Calculated properties

clean Mo(110), MoO2Cl2 adsorbed on a full inhibitor layer of pivalic acid (bound by tBuCOOH → C5H9O* + O* + ½ H2; 2.6 per nm²), less one molecule per cell,, supercell area 1.54 nm², p_gas = 10 Pa | transition-state theory on rev-vdW-DF2//r2SCAN+rVV10 (remark: not checked against measurements; with estimated vibrations) | log10 of the equilibrium fractional coverage by the intact molecule, ignoring reactions (400 °C): 0.0
unsupported 6-cation-layer (001) slab cleaved from ferroelectric o-ZrO2 (Pca21), polar axis ∥ c, 1×2 cell (53 Å²), OH⁻ adsorption on the (+) face and H⁺ adsorption on the (−) face, 2 each per cell | r2SCAN+rVV10 (remark: not checked against measurements; sensitive to the arrangement of H) | vacuum level at the polarization's positive face minus that at its negative face: 0.90 eV
the reaction Al(CH3)Cl* → AlCl* + CH3* on Al/Sc-terminated Al3Sc(111) | rev-vdW-DF2 (remark: this method missed its lab check) | activation barrier from the adsorbed reactant: 1.13 eV
indium gallium oxide (amorphous, 3 In per 1 Ga), O atom (bonded to 3 In and 1 Ga; 3.75 Å from the defect) at interstitial H (charge -1; as H on metal; nearest metals In at 1.8 Å, In at 2.1 Å, In at 3.1 Å, In at 3.5 Å and In at 3.7 Å) | LAK on r2SCAN geometries (remark: such values missed their lab check; a learned potential made the glass; usually not the lowest form at this charge) | quadrupole coupling C_Q of ¹⁷O: 1.04 MHz
clean Ru(0001), pentakis(dimethylamido)tantalum adsorbed, supercell area of 1.01 nm² | RPBE//r2SCAN+rVV10 (remark: not checked against measurements) | molecular adsorption energy (negative if bound): 2.46 eV
β-Si3N4(0001) with surface densities of 6.0 nm⁻² for NH2 and 6.0 nm⁻² for NH, band of the C-H stretch of CH3 bonded to N (mixed with the symmetric C-H stretch of CH3 bonded to N; the 3rd highest in wavenumber of 3 such; 2 modes per cell) at the reacting site after the step N-H* + HfCp(NMe2)3 → N-Hf(C5H5)(NMe2)2* + HNMe2, simulation cell of 1.5 nm² | r2SCAN+rVV10 (remark: not checked against measurements; the product may have lower forms) | infrared intensity (per cell, field normal to the surface): 15 km/mol
non-crystalline In–Ga–Zn oxide with [In]:[Ga]:[Zn] = 4:1:1, O atom (bonded to 4 In at 2.06 to 2.27 Å), no defects, quench #2 | HSE06 on r2SCAN geometries (remark: such values missed their lab check; a learned potential made the glass) | quadrupole coupling C_Q of ¹⁷O: -2.03 MHz
gas-phase reaction InMe(NMe2)2 → In(NMe2)2 + Me | ωB97M-V//PBE0-D3(BJ) (remark: not checked against measurements) | bond dissociation enthalpy at 298 K: 270.1 kJ/mol | Gibbs energy of reaction at 298 K and 1 bar: 228 kJ/mol | Gibbs energy of reaction at 500 K and 1 bar: 196 kJ/mol | Gibbs energy of reaction at 700 K and 1 bar: 164 kJ/mol
amorphous InGaZnO4, Ga atom (bonded to 4 O; 2.92 Å from the defect) at an O vacancy holding one H (charge +1; as H on metal; the missing O was bonded to 1 In, 1 Ga and 1 Zn; nearest metals Zn at 1.9 Å, Ga at 2.0 Å, In at 2.2 Å, Ga at 2.6 Å and Ga at 2.9 Å) | DFT-r2SCAN (remark: not checked against measurements; a learned potential made the glass; without the cell's charged background, about 0.2 eV higher per unit of positive charge; with the core hole its sign may differ) | initial-state Ga 1s binding-energy shift (relative to its element's mean in the defect-free film): 0.03 eV | initial-state Ga 1s binding-energy shift (relative to the same atom without the defect): 0.09 eV
gallium zinc oxide (amorphous, 1 Ga per 1 Zn), Zn atom (bonded to 4 O; 3.65 Å from the defect) at an O vacancy holding one H (charge +1; as H on metal; the missing O was bonded to 2 Ga and 2 Zn; nearest metals Zn at 1.8 Å, Zn at 2.0 Å, Ga at 2.5 Å, Zn at 3.0 Å and Ga at 3.0 Å) | HSE06 on r2SCAN geometries (remark: such values missed their lab check; a learned potential made the glass) | quadrupole coupling C_Q of ⁶⁷Zn: -21.4 MHz
antipolar orthorhombic (Pbca) Hf0.5Zr0.5O2 with Ta on 3.12% of the cation sites and N on 1.56% of the anion sites, stress-free, one quasi-random Zr16Hf15TaO63N cell | HSE06 on r2SCAN+rVV10 geometries (remark: not checked against measurements) | energy relative to the polar Pca21 phase: -8.8 meV per formula unit
Si substituting for Ti at the metastable form of the coincidence interface of C54 TiSi2(001) with N-terminated TiN(111), area per antisite 1.38 nm², commensurate at 7:19 surface cells, twist angle of 4.2°, in-plane strains of -3.1% and -3.6% in TiN, lattice axes labelled a < b < c | DFT-r2SCAN (remark: not checked against measurements; an idealized interface, with no sites tried inside the TiN; the clean interface may be only metastable) | segregation energy from a substitutional site in bulk TiSi2 (negative if bound) (most stable site): -2.52 eV
gas-phase reaction Li(tfac) → Li + tfac, tfac: trifluoroacetylacetonato | ωB97M(2)//PBE0-D3(BJ) (remark: not checked against measurements) | bond dissociation enthalpy at 298 K: 497.9 kJ/mol
COOH* → CO2* + H* on the Al-terminated RuAl(100) surface | harmonic transition-state theory on rev-vdW-DF2 (remark: this method missed its lab check on barriers) | log10 of the forward rate constant in s⁻¹ (200 °C): 0.7 | log10 of the forward rate constant in s⁻¹ (300 °C): 2.7 | log10 of the forward rate constant in s⁻¹ (400 °C): 4.1 | log10 of the backward rate constant in s⁻¹ (300 °C, per site at unit coverages): -3.9
NH2/H-terminated Si(100)-(2×1) (one of each per dimer, all NH2 on one side of the row), etch step (*Si)2(*SiH)Si(NH2) + HF(g) → (*Si)2(*SiH)SiF + NH3(g) (HF replacing NH2), in-plane cell area of 1.18 nm² | r2SCAN+rVV10 | change in the cell's outward dipole (after the step, with any gaseous product gone, from the surface before the step): -0.10 e Å
NiSi (space group Pnma), Si-rich by 0.2 at.% | RPBE + transition-state theory with r2SCAN vibrations (remark: the same calculation in r2SCAN missed its lab check on diffusion in compounds; a lower path may exist) | Arrhenius activation energy at 300 °C of the net-transport (not tracer) diffusivity of Si (along b): 1.73 eV | log10 of the net-transport (not tracer) diffusivity of Si in cm²/s at 100 °C (along b): -29.0 | log10 of the net-transport (not tracer) diffusivity of Si in cm²/s at 300 °C (along b): -20.7 | log10 of the net-transport (not tracer) diffusivity of Si in cm²/s at 400 °C (along b): -18.5
Al3V (space group I4/mmm), native vanadium interstitial, V-V split interstitial at V site, most stable configuration found, D0₂₂ | DFT-r2SCAN | relaxation volume (108-site supercell): 25.4 Å³
HfAl (space group Cmcm), off-center N on the Al site | DFT-r2SCAN (remark: not checked against measurements) | formation energy relative to that of N's most stable site (extreme Hf-rich limit, where a native defect costs no energy): 1.28 eV | formation energy relative to that of N's most stable site (extreme Al-rich limit, where a native defect costs no energy): 2.61 eV | formation energy relative to that of N's most stable site (chemical potentials midway between their two extremes): 1.94 eV
non-crystalline In–Ga–Zn oxide with [In]:[Ga]:[Zn] = 1:3:6, O atom (bonded to 1 Ga and 3 Zn; 3.90 Å from the defect) at an O vacancy (charge +2; the missing O was bonded to 1 Ga and 3 Zn; nearest metals Zn at 2.0 Å, Zn at 2.5 Å, Zn at 2.7 Å, Ga at 2.8 Å and Ga at 3.1 Å) | DFT-r2SCAN (remark: such values missed their lab check; a learned potential made the glass; includes a lasting rearrangement of the glass) | quadrupole coupling C_Q of ¹⁷O: -3.74 MHz | field-gradient asymmetry η: 0.82
α-quartz SiO2 (space group P3221), S on O's site, charge +1, spin 1/2, about C1 symmetry, nucleus: O with 2 Si at 1.59 to 1.63 Å, 2.87 Å from the atom with the most spin | DFT-HSE06 | net p spin on the atom (in its PAW sphere): 0.023 electrons
an O vacancy with added N near the interface of amorphous Al2O3 on amorphous InGaZn4O7, 0.2 Å into the amorphous Al2O3 from interface 1 | DFT-HSE06 (remark: one site in one model; not checked against measurements) | binding energy (positive if bound) relative to a free N atom (charge 0 before and after): 4.79 eV
CsCl-type RuAl(110) / about 5 Å of melt-quenched TiN / CsCl-type RuAl(110) junction, ground state among 3 small samples only, first-named layer at the bottom, close-packed rows parallel across the stack | DFT-r2SCAN (remark: a learned potential made the glass; the film has reacted with the leads) | net Bader charge per area of the lower RuAl: -1.3 e/nm² | net Bader charge per area of the TiN: 2.0 e/nm² | net Bader charge per area of the upper RuAl: -0.7 e/nm²
Al vacancy on Al-terminated D023 Al3Zr(103), without reconstruction, thermodynamically most stable termination | RPBE (remark: the same calculation in r2SCAN missed its lab check on pure metals' adatoms; this ideal face wouldn't be stable in equilibrium) | migration barrier (along [010]): 0.68 eV | migration barrier (across [010]): 1.33 eV
gas-phase reaction HfCp2Cl2 + SiH(OSiH3)3 → HfHCp2Cl + SiCl(OSiH3)3, second reactant: a molecular model of a hydride; surface modeled: silica | ωB97X-D3(BJ) | reaction entropy at 298 K and 1 bar: 29.4 J/(mol K) | zero-point contribution to the reaction enthalpy: -5.3 kJ/mol
CH2CH* → C2H2* + H* on the Si-terminated CoSi2(111) surface | harmonic transition-state theory on RPBE//rev-vdW-DF2 | log10 of the forward rate constant in s⁻¹ (200 °C): 3.2 | log10 of the forward rate constant in s⁻¹ (300 °C): 5.0 | log10 of the forward rate constant in s⁻¹ (400 °C): 6.2 | log10 of the backward rate constant in s⁻¹ (300 °C, per site at unit coverages): 3.9
an O vacancy near the interface of amorphous Al2O3 on bixbyite In2O3(001), 0.1 Å into the amorphous Al2O3 from interface 1, at a site bonded to 2 Al + 2 In | DFT-r2SCAN (remark: one site in one model; a nearby site is lower; a lower state of another sort isn't counted; includes a wider rearrangement of the stack; not converged with the cell's size; a lower structure may be missing; the same calculation in HSE06 missed its lab check) | effective correlation energy U (charge +1): -0.23 eV
the reaction Al(N(CH3)2)2F* → Al(N(CH3)2)F* + N(CH3)2* on Al/Co-terminated CoAl(110) | rev-vdW-DF2 (remark: this method missed its lab check; the barrier may be far too high, as the path may not begin at the reactant's lowest pose) | activation barrier from the adsorbed reactant: 0.53 eV | energy of the transition state relative to the gas-phase reactant: -2.06 eV
HF adsorption complex on clean Pt(111), coverage 0.94 × 10¹⁴ cm⁻², molecular state | r2SCAN+rVV10 | net Bader charge on the adsorbate: -0.05 e | work function change on adsorption: 0.37 eV
bixbyite In2O3 (space group Ia-3), Al on In's site, S6-symmetric In site, neutral | DFT-HSE06 | distance from Al to O (the 6 nearest O): 1.99 Å | stretching force constant between Al and O (the 6 nearest O): 0.6 eV/Å²
intermediate in the aqueous cleavage of the Si-Si bond of Si(OSiH3)(SiH3)(OH)-SiH3 (a cluster model of silicon with oxygen) by F⁻, 3 further explicit waters, etchant at 1 mol/L, associative path; at this point: adduct | B3LYP-D4/C-PCM | Si-Si distance (bond to the leaving group): 2.357 Å | Si-F distance (new bond): 1.857 Å | angle between the new bond and the bond to the leaving group: 85 degrees
Σ61 (650)[001] symmetric tilt grain boundary in fcc Cu | DFT-r2SCAN (remark: a lower structure may exist; may depend on the cell's size) | radius of the largest interstitial hole, to the nearest nucleus: 2.02 Å
the gas-phase reaction Al(CH3CH(CH3)O)(CH3)2 + SiF(OH)(OSiH3)2 → Al(OSiF(OSiH3)2)(CH3CH(CH3)O)(CH3) + CH4, second reactant: a molecular model of a silanol beside a fluoride; surface modeled: silica | ωB97X-D3(BJ) | activation entropy at 298 K and 1 bar (from separated reactants, singlet path): -260.9 J/(mol K) | zero-point contribution to the activation enthalpy (from separated reactants, singlet path): 2.5 kJ/mol